compound & space group & case & method & remark & result & lab value \\
\hline
Cr-Ir compound Cr₃Ir & Pm-3n & titanium at the iridium position (Ti_Ir), 1 out of 8 & optB88-vdW & doubtful: it includes the strain energy of another functional's geometry & substitution energy E_sub 0.30 eV & - \\
chalcopyrite CdSnAs2 & I-42d & Ag substituting for Sn, 1 in 8 & MACE-MPA-0 (machine-learned potential) & - & substitution energy E_sub 1.13 eV & - \\
HfPdSi & Pnma & As substituting for Si, 1 in 8 & r²SCAN & - & a-axis length 6.572 Å; b-axis length 3.886 Å; c-axis lattice parameter 7.576 Å; ⟨dNN⟩ (dopant site, 9-fold coordination) 2.699 Å; change in cell volume per atom 0.662 % & - \\
Cd₂HgSe₂Te & Cm & arsenic at the selenium position (As_Se) (site 3 of 4), 1 out of 12 & r2SCAN+D3(BJ)+SOC & doubtful: it includes the strain energy of another functional's geometry & substitution energy E_sub 1.73 eV & - \\
Y3Ru2Al9 & Immm & Ge substituting for Al (8-fold site), 1 in 18 & rev-vdW-DF2 & - & DOS within ~0.4 eV of EF 0.402 states/eV per atom & - \\
PtOF2 & - & sheet & SOGGA & - & calculated largest energy gap near the Fermi level 0.628 eV; calculated E_LUMO − E_HOMO 0.628 eV & - \\
Y-Sc-In compound Y₂ScIn₂ & P4/mbm & (100) surface, 3.9 Å thick layer & HSE06 & doubtful: it includes the strain energy of another functional's geometry & surface energy 1.38 J/m² & - \\
Ca5SbP2 & Fmmm & Te substituting for P, 1 in 8 & PBEsol & - & substitution energy E_sub 0.06 eV & - \\
Co-Pd-Ni compound Co₄PdNi & Amm2 & (110) surface, 6.4 Å thick layer & HSE06 & doubtful: it includes the strain energy of another functional's geometry & surface energy 1.28 J/m² & - \\
Ti-Mn-Pd compound TiMnPd₆ & P4/mmm & neutral vacancy on the palladium sublattice (V_Pd) (next to 8 Pd and 4 Ti), pure-element reservoirs, 32-atom supercell & PET-OMat-S (machine-learned potential) & - & E_form 1.67 eV & - \\
Nb-Rh-In compound NbRh₃In₂ & P4/mmm & - & MACE-MPA-0 (machine-learned potential) & - & bulk modulus K 152 GPa & - \\
tin dioxide (SnO₂) & Fd-3m & (001) surface, 6.7 Å thick layer & PBEsol & - & electron affinity χ 5.17 eV & SnO2 (P42/mnm): electron affinity 4.8 eV \\
AgCu9 & Pmmm & neutral Ag vacancy, 40-atom cell, Cu-rich & PBEsol & - & E_form 1.21 eV & - \\
La₂ScRh₄Ge₃ (lanthanum scandium rhodium germanide) & C222 & gallium at the germanium position (Ga_Ge) (8-fold site), 1 out of 9 & r²SCAN & - & DOS within ~0.4 eV of EF 0.578 states/eV per atom & - \\
AgCu3In & P-1 & neutral Cu vacancy (site 3 of 4), 30-atom cell & optPBE-vdW & - & DOS within ~0.4 eV of EF 0.301 states/eV per atom & - \\
Sr₂IrInO₆ (strontium iridium indium oxide) & C2/m & neutral vacancy on the strontium sublattice (V_Sr), pure-element reservoirs, 30-atom supercell & PBEsol & - & E_form 6.53 eV & - \\
LuCuO₂ (lutetium copper oxide) & R-3m & (11-20) surface, 5.1 Å thick layer & MACE-MPA-0 (machine-learned potential) & - & surface energy 1.18 J/m² & - \\
YZn₂Ge₂ (yttrium zinc germanide) & Cmcm & - & SG4 & doubtful: it includes the strain energy of another functional's geometry & formation energy per atom -0.45 eV/atom & - \\
Ta-Nb-Co compound TaNb₆Co₆ & R-3m & - & PET-OMat-S (machine-learned potential) & - & bulk modulus K 189 GPa & - \\
Li₄CuNCl₂(100) surface & Immm & 9.0 Å thick layer & PBEsol & - & WF 3.27 eV & - \\
ScSbSe₃ & P2₁/m & 2D sheet, number of layers: 1 & r2SCAN+D3(BJ) & - & cleaving energy 0.30 J/m² & - \\
Sc-Zr-Al compound Sc₉ZrAl₂ & P4/mmm & silicon at the aluminum position (Si_Al), 1 out of 4 & r²SCAN & - & a-axis length 4.439 Å; c-axis lattice parameter 13.58 Å; ⟨dNN⟩ (dopant site, 12-fold coordination) 3.115 Å; change in cell volume per atom -1.347 % & - \\
rubidium hydrosulfide (RbHS) & P2₁/m & - & HSE06 & - & a-axis length 4.639 Å; b-axis length 5.157 Å; c-axis lattice parameter 6.959 Å; mass density 2.409 g/cm3; avg. NN distance rNN 1.927 Å; β angle of the conventional unit cell 101.0 ° & - \\
Mn-Rh compound Mn₃Rh & - & film, in (111) orientation,, thickness ~8 Å, Ir replacing the outermost Mn atoms & r²SCAN & - & WF 5.15 eV & - \\